{"compound": "hydroxylated α-Al2O3(0001), with 15.3 bridging OH per nm²", "system": "Al atom (in CH4AlO; bonded to O and C, and to 2 O of the surface) of the adsorbed product of the step O-AlMe2* + H2O → O-AlMe(OH)* + CH4 (earlier: AlMe3 monomer binds at O-H and loses Me as CH4), coverage 0.73 per nm²", "method": "r2SCAN ΔSCF on r2SCAN+rVV10 geometries", "remark": "its lab check passed, but had no case like this; the product may have lower forms", "aluminum 2p3/2 core-electron binding energy shift (ΔCEBE) from the same level in the substrate [eV]": -0.19, "ΔBE_initial(Al 2p3/2) vs. substrate peak [eV]": -0.58, "screening component of the substrate-referenced aluminum 2p3/2 binding-energy shift [eV]": 0.39}